Calculated properties

Formula, Symmetry, Case, Theory, Remark, Result
MnFePd3Ni3, Pmmm, +0.8% uniaxial strain along [010], LDA, -, net moment 1.19 μB/atom
WMoS₄, "R3m, #160", +2% [112̄0] uniaxial strain, GFN1-xTB (tight binding), doubtful: it relaxed to a cell whose proportions differ from the given one's by over 8%, volume 17.4 Å³/atom